Simulation summary

Calculations on Ag2MgGeO4 (space group Pc) with DFT (r2SCAN) yield a mass density of 5.66 g/cm³, a decomposition energy (negative if stable) of 41 meV per atom and an E_coh per atom of 4.30 eV per atom.

Calculations on Cs2KAuGe4 (space group Pmmn) with DFT (r2SCAN) yield a mass density of 4.68 g/cm³, a decomposition energy (negative if stable) of 14 meV per atom and an E_coh per atom of 2.97 eV per atom.

With DFT (r2SCAN), we obtain for DyHf4N6 (space group C2/m) a mass density of 11.18 g/cm³, a decomposition energy (negative if stable) of 129 meV per atom and a DOS at the Fermi level of 0.16 per eV per atom.

With DFT (r2SCAN), we obtain for δ′-SrSiO3 (space group P21/c) a mass density of 3.98 g/cm³, a decomposition energy (negative if stable) of 26 meV per atom and an E_coh per atom of 6.24 eV per atom. In the lab, SrSiO3 (monoclinic, C2/c) shows a density of 3.65 g/cm³.

Calculations on Sc2SiSe (space group Cmcm) with r2SCAN+rVV10 yield a mass density of 4.30 g/cm³, a decomposition energy (negative if stable) of 0 meV per atom, an E_coh per atom of 5.39 eV per atom and a DOS at the Fermi level of 0.44 per eV per atom.

With DFT (r2SCAN), we obtain for Cr2AlB2 (space group Cmmm) a mass density of 5.40 g/cm³, a decomposition energy (negative if stable) of -12 meV per atom, an E_coh per atom of 4.98 eV per atom and a DOS at the Fermi level of 0.56 per eV per atom.

With DFT (r2SCAN), we obtain for HfGeO4 (space group I41/amd) a mass density of 7.51 g/cm³, a decomposition energy (negative if stable) of 20 meV per atom and an E_coh per atom of 6.41 eV per atom.

Calculations on B1 LaTe with DFT (LDA) yield a mass density of 6.93 g/cm³, a decomposition energy (negative if stable) of -102 meV per atom and a DOS at the Fermi level of 0.71 per eV per atom. As measured, it has a density of 6.68 g/cm³ (cubic, theoretical density).

Calculations on Nb3GaN (space group Cmcm) with DFT (r2SCAN) yield a mass density of 8.29 g/cm³, a decomposition energy (negative if stable) of 7 meV per atom, an E_coh per atom of 6.18 eV per atom and a DOS at the Fermi level of 0.45 per eV per atom.

With DFT (r2SCAN), we obtain for Ce2NiGe3 (space group P6/mmm) a mass density of 7.24 g/cm³, a decomposition energy (negative if stable) of -14 meV per atom, an E_coh per atom of 4.85 eV per atom and a DOS at the Fermi level of 0.62 per eV per atom.

With r2SCAN+rVV10, we obtain for Ag16PtSn7Te16Se8 (space group Pm) a mass density of 6.19 g/cm³, a decomposition energy (negative if stable) of 96 meV per atom and an E_coh per atom of 3.10 eV per atom.

With DFT (r2SCAN), we obtain for GdPb (space group P4/mmm) a mass density of 10.67 g/cm³, a decomposition energy (negative if stable) of 16 meV per atom, an E_coh per atom of 4.06 eV per atom and a DOS at the Fermi level of 0.43 per eV per atom.

With r2SCAN+rVV10, we obtain for AgZn2InTe4 (space group I-42m) a mass density of 5.85 g/cm³, a decomposition energy (negative if stable) of 10 meV per atom and an E_coh per atom of 2.82 eV per atom.

Calculations on MgZnSe2 (space group Pmn21) with DFT (r2SCAN) yield a mass density of 4.20 g/cm³, a decomposition energy (negative if stable) of 14 meV per atom and an E_coh per atom of 3.21 eV per atom.

With r2SCAN+rVV10, we obtain for α-ZnCl2 (NSP calculation) a mass density of 3.14 g/cm³ and an E_coh per atom of 2.86 eV per atom. Measurements on ZnCl2 (phase not stated) find a cohesive energy of 2.67 eV per atom. Measurements on ZnCl2 (α, I-42d) find a density of 2.91 g/cm³.

With DFT (r2SCAN), we obtain for Cu2HgGeSe3S (space group Cm) a mass density of 6.22 g/cm³, a decomposition energy (negative if stable) of 11 meV per atom and an E_coh per atom of 3.15 eV per atom.

With DFT (r2SCAN), we obtain for AgCuHgSiS4 (space group I-4) a mass density of 5.30 g/cm³, a decomposition energy (negative if stable) of 7 meV per atom and an E_coh per atom of 3.42 eV per atom.

With DFT (r2SCAN), we obtain for CaYZn10 (space group Pmmm) a mass density of 6.46 g/cm³, a decomposition energy (negative if stable) of -5 meV per atom, an E_coh per atom of 2.05 eV per atom and a DOS at the Fermi level of 0.30 per eV per atom.

With r2SCAN+D4, we obtain for SbAs2TeSe2 (space group P-3m1) a mass density of 5.91 g/cm³ and a DOS at the Fermi level of 0.023 per eV per atom.

With r2SCAN+rVV10, we obtain for ZnGeAsP (space group I212121) a mass density of 4.83 g/cm³, a decomposition energy (negative if stable) of 6 meV per atom and an E_coh per atom of 3.33 eV per atom.

With DFT (r2SCAN), we obtain for Sc3Co2In4 (space group P-6) a mass density of 6.86 g/cm³, a decomposition energy (negative if stable) of 14 meV per atom, an E_coh per atom of 3.86 eV per atom and a DOS at the Fermi level of 0.42 per eV per atom.

Calculations on Mg3Hg2Se5 (space group I-4m2) with DFT (r2SCAN) yield a mass density of 5.24 g/cm³, a decomposition energy (negative if stable) of 13 meV per atom and an E_coh per atom of 2.84 eV per atom.

With DFT (r2SCAN), we obtain for HfTaRu2 (space group Fm-3m) a mass density of 14.37 g/cm³, an E_coh per atom of 7.32 eV per atom and a DOS at the Fermi level of 0.762 per eV per atom.

With r2SCAN+rVV10, we obtain for La3Ni4Ga2 (space group C2/m) a mass density of 7.58 g/cm³, a decomposition energy (negative if stable) of 18 meV per atom, an E_coh per atom of 4.75 eV per atom and a DOS at the Fermi level of 0.77 per eV per atom.